CoAl4 (R-3m) was studied in DFT (r2SCAN), where its lowest optical phonon at the zone centre (negative if imaginary) equals 98.96 cm⁻¹.
Within hybrid DFT (HSE06), CrSi2 (P4/mmm) (remark: not the ground state) is found to have a lowest optical phonon at the zone centre (negative if imaginary) of 201.2 cm⁻¹.